r2SCAN+rVV10 predicts that the CO adsorption complex on Si0.5Ge0.5(100)-(2x1) at an hydrogen coverage of one atom per dimer atom (adsorbed without dissociation, 0.82/nm²) (remark: one random arrangement of the alloy; at best metastable, as a reacted form is lower in r2SCAN+rVV10) has an energy cost of deforming the surface to its adsorbed geometry of 0.00 eV, an adsorbate strain energy (distortion/interaction analysis) of 0.00 eV, an interaction energy between the distorted adsorbate and distorted surface of -0.16 eV, a nonlocal vdW term of the adsorption energy of -0.11 eV, a change in zero-point energy upon adsorption of 0.02 eV and a top harmonic vibrational wavenumber of the adsorbate of 2180 cm-1.
optB88-vdW//rev-vdW-DF2 gives Ti(NH3)Br4* → Ti(HBr)(NH2)Br3* on N/Ti-terminated TiN(100) (remark: this method puts whole depositions too far uphill; a bond is so stretched that an adsorbate may be little more than its pieces) a reaction energy at infinite separation of the adsorbed species of 1.33 eV.
DFT (LDA) predicts that gadolinium-doped Al0.67Sc0.33N, hexagonal BN-like polymorph with planarity enforced, 4.17% cation-site doping (stress-free, Al30Sc16Gd2N48 SQS supercell, one configuration) (remark: not checked against measurements) has an a-axis length of 3.435 Å and a c of 4.290 Å.
rev-vdW-DF2 predicts that the reaction AlH(Me-amd)* → Al(Me-amd)* + H* on Al/Sc-terminated Al3Sc(111) (Me-amd: N,N'-dimethylacetamidinate) (remark: this method puts whole depositions too far uphill) has a reaction energy at infinite separation of the adsorbed species of 0.09 eV.
DFT (LDA) gives wurtzite AlN co-doped with B (8.33% of cation sites) and Lu (8.33% of cation sites) (stress-free, Al40B4Lu4N48 SQS supercell, one configuration) (remark: not checked against measurements) an a-axis length of 3.101 Å and a c of 4.913 Å.
PBE0-D3(BJ) predicts that the gas-phase reaction P(iPr)Cl2 → PCl2 + iPr has a length of the P-C bond to the dissociating ligand before dissociation of 1.849 Å, a Wiberg-Mayer bond order to the leaving group (total) of 0.94, a relaxed force constant of the dissociating bond of 250 N/m, a net charge on the dissociating ligand in the undissociated reactant from Bader analysis of -0.36 e and a De (frozen fragment geometries) of 310 kJ/mol.
ωB97M-V//ωB97X-D3(BJ) gives ScH2(NH2)⁻(g) → ScH2(g) + NH2⁻(g) (remark: not checked against measurements) a D(0 K) of 4.13 eV.
HSE06 on r2SCAN geometries gives an O atom (bonded to 3 In and 1 Zn; 2.50 Å from the defect) at an O vacancy (charge 0; the missing O was bonded to 3 In and 1 Zn; nearest metals Zn at 1.9 Å, In at 2.0 Å, In at 2.1 Å, In at 2.3 Å and In at 3.7 Å) in amorphous mixed oxide of indium, gallium and zinc in the atomic proportions 4:1:1 (remark: such values missed their lab check; a learned potential made the glass; it may ionize in a larger cell) a ¹⁷O quadrupolar coupling constant C_Q of 4.78 MHz.
r2SCAN + T-matrix and Boltzmann transport gives H_i in wurtzite InN (defect charge +1, concentration 1e20 cm⁻³, carrier-phonon scattering not included) (remark: this method missed its lab check on dopants that give free carriers; the defect's scattering is probably a little low; rough, as an atom is too loosely held to be harmonic) a mean phonon-defect scattering rate τ⁻¹ at a frequency of 0.5 THz of 0.014 ns⁻¹, a mean phonon-defect scattering rate τ⁻¹ at a frequency of 1 THz of 0.28 ns⁻¹, a mean phonon-defect scattering rate τ⁻¹ at a frequency of 1.5 THz of 2.4 ns⁻¹, a mean phonon-defect scattering rate τ⁻¹ at a frequency of 2 THz of 22 ns⁻¹, a mean phonon-defect scattering rate τ⁻¹ at a frequency of 3 THz of 43 ns⁻¹ and a mean phonon-defect scattering rate τ⁻¹ at a frequency of 4 THz of 31 ns⁻¹.
RPBE ΔSCF on r2SCAN+rVV10 geometries gives an O atom (bonded to H and C, and to Ru of the surface) of intact adsorbed MeOH on pristine ruthenium (0001) substrate (0.99 nm⁻² coverage) a binding energy of the O 1s photoemission line (zero at the Fermi level, calibrated using one measured line) of 533.06 eV.
ωB97M-V//ωB97X-D3(BJ) gives gaseous SnH(NH3) (name: amminehydridotin) (remark: not checked against measurements) an adiabatic ionization energy (AIE) of 6.08 eV.
RPBE + harmonic transition-state theory on rescaled rev-vdW-DF2 geometries and vibrations predicts that inward diffusion of O at the Ru/Si-terminated CsCl-type RuSi(110) surface (1.4 O atoms/nm², from its most stable site on the surface to that up to 2.15 Å deep) (remark: not checked against measurements) has a log10 k (k in s⁻¹) at 200 °C of -23.7, a log10 k (k in s⁻¹) at 300 °C of -17.4 and a log10 k (k in s⁻¹) at 400 °C of -12.9.
optB88-vdW//rev-vdW-DF2 predicts that surface-bound SiF3 on silicon-terminated tetragonal MoSi2(112) (remark: the same calculation in rev-vdW-DF2 missed its lab check) has a formation energy referenced to gas-phase HF, SiH4 and H2 of -4.82 eV.
DFT-HSE06 gives F_i-Zn_Si in diamond cubic Si (charge 0, spin 1/2, about Cs symmetry, nucleus: Si with 4 Si at 2.35 to 2.36 Å, 5.77 Å from the atom with the most spin) (remark: the isotropic part lacks core polarization) a weakest principal silicon-29 hyperfine coupling of -8.03 MHz, an intermediate-magnitude principal value of the ²⁹Si hyperfine tensor of -8.58 MHz and a ²⁹Si A-tensor eigenvalue of greatest magnitude of -14.7 MHz.
RPBE + transition-state theory with r2SCAN vibrations gives atomic Ti adsorbed on the Si/Ti-terminated (010) facet of TiSi (structure type FeB) (without surface reconstruction) (remark: the same calculation in r2SCAN missed its lab check on pure metals' adatoms; its lowest form is Ti on Si's site plus Si adatom; uses lower magnetic states in which it wasn't relaxed; this ideal face wouldn't be stable in equilibrium) a log10 of the in-plane defect diffusivity perpendicular to [001] in cm²/s at 300 °C of -13.4, a log₁₀ δD (surface mass transport, cm³/s, 100 °C, across [001], stoichiometric) of -40.8, a log₁₀ δD (surface mass transport, cm³/s, 300 °C, across [001], stoichiometric) of -29.5 and a log₁₀ δD (surface mass transport, cm³/s, 400 °C, across [001], stoichiometric) of -26.4.
transition-state theory on r2SCAN-D4//PBE0-D3(BJ) gives the gas-phase reaction P(NEtMe)3 → PH(NEtMe)2 + MeN=CHMe (remark: not checked against measurements) a log10 of the high-pressure-limit unimolecular rate constant k∞ in s⁻¹ at 200 °C of -13.6, a log10 of the high-pressure-limit unimolecular rate constant k∞ in s⁻¹ at 300 °C of -8.8 and a log10 of the high-pressure-limit unimolecular rate constant k∞ in s⁻¹ at 400 °C of -5.5.
r2SCAN+rVV10//rev-vdW-DF2 gives the reaction SiCl2* → SiCl* + Cl* on Si-terminated MnP-type RhSi(011) (axes b < a < c) (remark: not checked against measurements) a reaction energy at infinite separation of the adsorbed species of -0.01 eV.
LC-ωPBE-D3(BJ)/SMD//B3LYP-D4 with no outer waters gives the aqueous conversion of [La(HO2)(OH)(H2O)6]⁺ (distorted capped square antiprismatic, singlet, ligand bound by 1 O and 1 OH, protonated at coordinated O) to [La(HO2)(OH)(H2O)3]⁺ (trigonal prismatic, singlet, ligand bound by 1 O and 1 OH, protonated at coordinated O) (balanced by liquid water; ligand, in any protonation state: peroxide) (remark: not checked against measurements) a standard free energy change ΔG° at 25 °C of -16.4 kJ/mol.
DFT-r2SCAN gives Cu substituting for Mo in amorphous Mo2C (average over sites) (remark: not checked against measurements; a learned potential made the glass) an E_f of the substitutional defect relative to bulk Cu and bulk Mo of 0.83 eV.
DFT-r2SCAN predicts that La3Pd4Si4 (space group #71) (structure optimized with r2SCAN, axes chosen so that c > b > a) has a ρλ along the a axis at constant λ of 12.9 ×10⁻¹⁶ Ω m², a resistivity–mean free path product for transport along b, constant-λ approximation of 15.7 ×10⁻¹⁶ Ω m², a (ρ₀λ)_c, constant mean free path of 27.3 ×10⁻¹⁶ Ω m² and a ρ0λ from the directionally averaged conductivity in the constant-mean-free-path approximation of 16.9 ×10⁻¹⁶ Ω m².
PBEsol with a finer k-mesh on r2SCAN+rVV10 geometries gives a shorted capacitor of polar (Pca21) HfO2 (001) between O-ended RuO2(100) electrodes (8 cation planes thick, rutile RuO2 strained to fit the film, abrupt single-domain model, polarization counted from cubic fluorite) (remark: the same calculation in HSE06 missed its lab check; an electrode reconstructed; sensitive to spin) an electron SBH at the interface on the tail side of the polarization vector of 3.55 eV, an n-type SBH (polarization into the interface) of 2.01 eV, a p-type Schottky barrier with polarisation pointing away from the interface of 0.79 eV and a hole Schottky barrier height with polarization pointing toward the interface of 2.34 eV.
PBE0-D3(BJ)//ωB97X-D3(BJ) gives the gas-phase dissociative ionization e⁻ + Mo(EtCp)(CO)2(NO) → Mo(EtCp)(CO)2⁺ (rearranged) + NO + 2 e⁻ (remark: not checked against measurements; a ground state's spin is unsure) a thermodynamic threshold (T = 0 K) of 10.17 eV.
PBE0-D3(BJ)//ωB97X-D3(BJ) predicts that the gas-phase dissociative ionization e⁻ + GaCl3(NCMe) → GaCl2(NCMe) + Cl⁺ + 2 e⁻ (NCMe: acetonitrile) (remark: not checked against measurements) has a thermodynamic threshold (T = 0 K) of 17.34 eV.
r2SCAN+rVV10 predicts that a nonpolar o-phase (Pbcn) HfO2 (010) film with 2 layers of metal ions and vacuum on both sides (Miller indices referred to a 4.9 × 5.7 × 5.2 Å cell, clean surface) (remark: not checked against measurements) has a surface energy (mean of both faces) of 1.7 J/m^2, an excess energy over the monoclinic bulk crystal (space group P21/c) of 1453.2 meV per cation, a ΔE_bulk of the parent phase relative to the m-phase (P21/c) of 120.4 meV per cation and an absolute difference in E_vac between the top and bottom surfaces of 0.00 eV.